DFT results

Compound & Space group & Theory & Formation energy from the elements [eV atom⁻¹] \\
\hline
Ti₆BSi₂ & P6̄2m & PET-OMat-S (machine-learned potential) & -0.6 \\